Calculated properties

crystal	symmetry	case	functional	substitution energy E$_{sub}$ [eV]
3R beta-CuCNS	#160	antimony incorporated on the carbon sublattice, 1/8 substitution	r²SCAN	2.43